Simulation summary

## NaMgF<sub>3</sub> (Pnma, #62), uniaxial [100] strain of +4.5%, laterally clamped
SevenNet-l3i5 (machine-learned potential) results
strain-induced change in total energy: 8.699 meV/atom
stress along the uniaxial loading direction (positive for tension): 5.111 GPa

## Sn<sub>2</sub>GeSiO<sub>8</sub> (Cmmm, #65), -3% uniaxial strain parallel to [010]
rigid-ion Morse (force field) results
strain-induced change in total energy: 15.12 meV/atom
stress along the uniaxial loading direction (positive for tension): -16.25 GPa

## ordered InTe<sub>0.5</sub>S<sub>0.5</sub> (Ima2, #46), +1% uniaxial strain parallel to [100]
r2SCAN results
strain-induced change in total energy: 0.537 meV/atom
stress along the uniaxial loading direction (positive for tension): 0.595 GPa

## Ba<sub>2</sub>ZrTiO<sub>6</sub> (P4/mmm, #123), uniaxial [001] strain of +2%, laterally clamped
PET-OMAD-S (machine-learned potential) results
strain-induced change in total energy: 4.714 meV/atom
stress along the uniaxial loading direction (positive for tension): 5.390 GPa

## Cd2PI (R3m), -1.5% biaxial strain in the (0001) plane
PET-OMat-S+D3(BJ) (machine-learned potential) results
strain-induced change in total energy: 4.258 meV/atom
mean in-plane stress σ<sub>∥</sub> (positive = tensile): -1.488 GPa

## CdI2-type MgI<sub>2</sub>, -0.8% (0001) biaxial strain
rVV10 results
strain-induced change in total energy: 0.801 meV/atom
mean in-plane stress σ<sub>∥</sub> (positive = tensile): -0.472 GPa

## BiNb2SbS4 (P-3m1), +0.5% biaxial strain in the (0001) plane
PET-OMat-S (machine-learned potential) results
strain-induced change in total energy: 0.694 meV/atom
mean in-plane stress σ<sub>∥</sub> (positive = tensile): 1.019 GPa

## cubic BaSnO<sub>3</sub>, +1.2% (110) biaxial strain
PBEsol results
strain-induced change in total energy: 3.568 meV/atom
mean in-plane stress σ<sub>∥</sub> (positive = tensile): 3.545 GPa

## PbO, 2D slab, -0.5% in-plane biaxial strain
PBE results
strain-induced change in total energy: 0.439 meV/atom
mean normal membrane stress (tension positive): -0.279 N/m

## BaSrRu<sub>2</sub>O<sub>6</sub> (Imm2, #44), sheared by +4.5% between the [001] and [100] axes
PET-OMat-S (machine-learned potential) results
strain-induced change in total energy: 3.957 meV/atom
τ: 2.563 GPa

## α-MgSO<sub>4</sub>, -1% (001) biaxial strain
r2SCAN results
strain-induced change in total energy: 1.764 meV/atom
mean in-plane stress σ<sub>∥</sub> (positive = tensile): -2.203 GPa

## CoNi<sub>2</sub>Si<sub>6</sub> (P-3m1, #164), +0.75% (0001) biaxial strain
PET-MAD-S 1.6 (machine-learned potential) results
strain-induced change in total energy: 1.467 meV/atom
mean in-plane stress σ<sub>∥</sub> (positive = tensile): 2.378 GPa